| formula | functional | remark | harmonic Allen-Feldman heat conductivity at room temperature [W m⁻¹ K⁻¹] | thermal diffusivity α at room temperature [mm²/s] |
|---|---|---|---|---|
| melt-quenched amorphous Si–Zr–O–N (40.3 at.% Si, 2.1 at.% Zr, 2.9 at.% O and 54.7 at.% N) | r²SCAN+rVV10 | a learned potential made the glass; this method failed its lab check; its conductivities tend to be low | 1.33 | 0.641 |